Calculated properties

We ran r²SCAN on TcLaKO4 in No. 12 and found that its magnetic moment is 0.0 μB/atom. When SnTi2BaO6 in No. 107 is calculated with r²SCAN, the magnetic moment is 0.0 μB/atom. We ran r²SCAN on NiCo2MgC in No. 123 and found that its magnetic moment is 0.0 μB/atom. When SnNaCsSeS in No. 62 is calculated with r2SCAN+rVV10, the magnetic moment is 0.0 μB/atom. We ran r²SCAN on Be4MoTiC4 in No. 194 and found that its magnetic moment is 0.0 μB/atom. We ran r²SCAN on ZrMgLi6O6 in No. 146 and found that its magnetic moment is 0.0 μB/atom. We ran r2SCAN+U on Mn2FeO6 in P21/c and found that its magnetic moment is 0.0 μB/atom. We ran r²SCAN on Mo2Sr3O5N2 in No. 139 and found that its magnetic moment is 0.0 μB/atom. When SrNiIn2 in Cmcm is calculated with r²SCAN, the magnetic moment is 0.0 μB/atom. When LaNaS2 in No. 194 is calculated with r2SCAN+rVV10, the magnetic moment is 0.0 μB/atom. We ran r²SCAN on Co4NiPd in P-6 and found that its magnetic moment is 1.4 μB/atom. We ran r²SCAN on Ni2SnSeS3 in Amm2 and found that its magnetic moment is 0.0 μB/atom. When LiCs4Cl5 in No. 83 is calculated with r2SCAN+rVV10, the magnetic moment is 0.0 μB/atom. When IrAsTe in Pca21 is calculated with r²SCAN, the magnetic moment is 0.0 μB/atom. We ran HSE06 on BaSrScNbO6 in P42/m and found that its magnetic moment is 0.0 μB/atom. We ran r2SCAN+U+rVV10 on MnCoCs2Cl6 in No. 164 (remark: the magnetic order is undecided) and found that its magnetic moment is 0.2 μB/atom. We ran r²SCAN on ZnCa2Si3 in No. 69 and found that its magnetic moment is 0.0 μB/atom. When VNbO2 in No. 166 is calculated with PBE, the magnetic moment is 0.0 μB/atom. We ran PBE on FeTlBr3 in No. 38 and found that its magnetic moment is 0.0 μB/atom. When AgSmSb2 in No. 129 is calculated with PBEsol (remark: 4f moments left out), the magnetic moment is 0.0 μB/atom. When Li3K2AsTe in No. 166 is calculated with r²SCAN, the magnetic moment is 0.0 μB/atom. We ran HSEsol on SnZrBa2O6 in No. 225 and found that its magnetic moment is 0.0 μB/atom. When PdCs2Br4Cl2 in No. 139 is calculated with r²SCAN, the magnetic moment is 0.0 μB/atom. We ran HSE06 on Cs2TiO3 in Cmcm and found that its magnetic moment is 0.0 μB/atom.